Calculated properties

At the r2SCAN level, a Zn atom (bonded to 4 O; 2.96 Å from the defect) at an O vacancy holding two H (charge 0; as two H on metals; the missing O was bonded to 1 In and 2 Ga; nearest metals Ga at 2.0 Å, Ga at 2.0 Å, In at 2.4 Å, Zn at 2.9 Å and Zn at 3.0 Å) in amorphous InGaZnO4 (remark: such values missed their lab check; a learned potential made the glass) shows a quadrupole coupling C_Q of ⁶⁷Zn of -25.0 MHz and a field-gradient asymmetry η of 0.74.